band alignment in G0W0 (on r2SCAN's bands) gives the (0001) facet of Zn3WCl12 (P-31m) a G0W0 ionization potential of 9.13 eV and an EA (G0W0, most stable surface) of 5.65 eV.